Computed values

formula & symmetry & system & experiment & method & remark & result \\
\hline
PbMg4S3Se2 & Imm2 & - & - & GGA-PBEsol & doubtful & hole effective mass (harmonic mean over directions) 2.109 mₑ \\
KLaTe4 & P4/nbm & - & - & r²SCAN & - & hole effective mass (harmonic mean over directions) 0.471 mₑ; Hill shear modulus 15.71 GPa; VRH Young's modulus 39.12 GPa; elastic stiffness coefficient c11 54.55 GPa; elastic stiffness coefficient c12 30.81 GPa \\
Sr2SnI6 & R-3m & - & - & rev-vdW-DF2 & - & hole effective mass (harmonic mean over directions) 2.171 mₑ \\
LaLuO3 & P3m1 & uniaxially strained by -1.5% along [11-20] & - & GGA-PBEsol & doubtful & hole effective mass (harmonic mean over directions) 1.149 mₑ \\
CsH5P2O8 & P-1 & (100) in-plane biaxial strain of +3% & - & r²SCAN & doubtful & hole effective mass (harmonic mean over directions) 9.157 mₑ \\
CuPN2 & I-42d & - & - & r²SCAN & - & hole effective mass (harmonic mean over directions) 2.051 mₑ \\
Ba2OsBiO6 & R-3 & - & - & GGA-PBEsol & doubtful: the gap is so narrow that the bands may be inverted & hole effective mass (harmonic mean over directions) 1.826 mₑ \\
C18H8B2N4O4 & P-1 & P = 2 GPa & - & optB86b-vdW & doubtful & hole effective mass (harmonic mean over directions) 0.927 mₑ \\
chalcopyrite ZnSiP2 & I-42d & +0.8% biaxial strain in the (001) plane & unstrained ZnSiP2 (I-42d): hole mass 0.4 m_e & DFT-LDA & - & hole effective mass (harmonic mean over directions) 0.262 mₑ \\
AlGaO3 & C2/c & -0.8% biaxial strain in the (001) plane & - & r²SCAN & - & hole effective mass (harmonic mean over directions) 1.983 mₑ; E_strain 1.587 meV per atom; mean in-plane stress σ∥ (positive = tensile) -2.958 GPa \\
Cs2HfBr5I & I4mm & (110) in-plane biaxial strain of +1% & - & r²SCAN & - & hole effective mass (harmonic mean over directions) 0.992 mₑ; E_strain 0.304 meV per atom; mean in-plane stress σ∥ (positive = tensile) 0.159 GPa \\
Ba2BiTaO6 & R-3 & - & - & DFT-LDA & doubtful & hole effective mass (harmonic mean over directions) 0.411 mₑ \\
C8H16N2O8S2 & P-1 & - & - & r2SCAN+D3(BJ) & doubtful & hole effective mass (harmonic mean over directions) 6.730 mₑ \\
LuBiO3 & R3c & - & - & HSE & doubtful & hole effective mass (harmonic mean over directions) 4.890 mₑ \\
alpha-B & - & uniaxially strained by +0.8% along [11-20] & unstrained B (β-rhombohedral, R-3m): hole mass 1.8 m_e & GGA-PBEsol & - & hole effective mass (harmonic mean over directions) 0.281 mₑ; E_strain 0.404 meV per atom; stress along the uniaxial loading direction (positive for tension) 3.354 GPa \\
CdGeO3 & R-3c & - & - & r²SCAN & - & hole effective mass (harmonic mean over directions) 1.917 mₑ; median photon energy of the optical transitions 9.653 eV \\
BePb3Te3S & R3m & - & - & r²SCAN & - & hole effective mass (harmonic mean over directions) 0.375 mₑ \\
KCoO2 & P6_3/mmc & - & - & r²SCAN & - & hole effective mass (harmonic mean over directions) 4.309 mₑ; Hill shear modulus 89.56 GPa; VRH Young's modulus 223.5 GPa; elastic stiffness coefficient c11 300.4 GPa; elastic stiffness coefficient c12 91.33 GPa \\
CsHgN3O6 & R3 & - & - & PBEsol+D3(BJ) & doubtful & hole effective mass (harmonic mean over directions) 1.273 mₑ \\
K2NiF4-type Ca2SiO4 & I4/mmm & at 8 GPa & - & rMS-RPBEl & - & hole effective mass (harmonic mean over directions) 1.066 mₑ \\
MgIn2HfO6 & R-3 & uniaxially strained by -1.5% along [1-100] & - & optB88-vdW & doubtful & hole effective mass (harmonic mean over directions) 1.635 mₑ \\
Cs4Au2AsP & Amm2 & -2.4% strain along the [100] axis, no transverse cell relaxation & - & GLLB-SC & - & hole effective mass (harmonic mean over directions) 1.204 mₑ \\
C13H16Ru & P212121 & at 8 GPa & - & vdW-DF-cx & doubtful & hole effective mass (harmonic mean over directions) 7.090 mₑ \\
InBN2 & P3m1 & - & - & GGA-PBEsol & - & hole effective mass (harmonic mean over directions) 0.375 mₑ \\